hydroxylated m-HfO2(-111) with 2.3 terminal and 2.3 bridging OH groups per nm², band of the bend of OH bonded to two Hf (the 2nd highest in wavenumber of 4 such; one mode per cell) at the reacting site before the step O-H* + O-MoO2Cl* → (O)2MoO2* + HCl (earlier: MoO2Cl2 binds at O-H and loses Cl as HCl), 1.3 nm² surface cell by rev-vdW-DF2 (remark: such values missed their lab check in r2SCAN+rVV10; other bonds also changed, which the equation doesn't show) → harmonic frequency ω 872 1/cm
quartz (silicon(IV) oxide) [#154], Hf_{Si}-Li_{i} associate, charge 0, spin 1/2, about C2 symmetry, nucleus: O with 1 Si at 1.59 Å, 1 Li at 1.82 Å and 1 Hf at 2.04 Å, 2.04 Å from the atom with the most spin, mean of 2 alike by r2SCAN on HSE06 geometries (remark: this charge is never the stable one) → eQV_zz/h at the ¹⁷O nucleus -2.70 MHz, ∫(ρ↑ − ρ↓) dV over the atom's Voronoi cell 0.064 electrons